Simulation summary

r2SCAN meta-GGA run on Mn2IrPt in Cmmm (remark: the crystal is unstable) finished: negative of the reaction energy for F₂ uptake = 7.95 eV per molecule